{"formula": "CsBaP (cesium barium phosphide)", "sg": "P63/mmc", "xc": "r²SCAN+rVV10", "average volume per atom [Å3/atom]": 33.8}
{"formula": "Ag2AuRhS4 (silver gold rhodium sulfide)", "sg": "Pbam", "xc": "r2SCAN", "average volume per atom [Å3/atom]": 19.6}
{"formula": "CdCu2GeS3Se", "sg": "Cm", "xc": "r2SCAN", "average volume per atom [Å3/atom]": 20.6}
{"formula": "Li-Cu compound Li2Cu", "sg": "Fmmm", "xc": "r2SCAN", "average volume per atom [Å3/atom]": 15.8}